{"formula": "Li₄PoTe", "sg": "P4/mmm, No. 123", "xc": "DSH", "calculated electronic band gap [eV]": 3.36}